* α-MoNiO4: r²SCAN+U net magnetic moment 0.33 μB/atom
* VCaF5 (space group C2/c, no. 15): r²SCAN+U net magnetic moment 0.00 μB/atom